Calculated properties

crystal	symmetry	system	functional	volume [Å³ per atom]
Pb3SeSn2Te4	R-3m	ε_biax = +0.8% in the (11-20) plane	HSE06	33
SiSe	Cmc21	-	rVV10	25
CaAg2S2 (calcium silver sulfide)	I4_1/amd	-	GGA-PBEsol	21
IrPtRh2 intermetallic	P2/m	-	MACE-MPA-0 (machine-learned potential)	15
CaS4Sb2	R-3m	-	BEEF-vdW	26
Be2CuGaTe4 (beryllium copper gallium telluride)	I-42m	-	LDA	24
HRbS	P2_1/m	ε_biax = +1.5% in the (010) plane	r²SCAN+D3(BJ)-ATM	26
MoAgNi2 intermetallic	I-4m2	-	r²SCAN+rVV10	13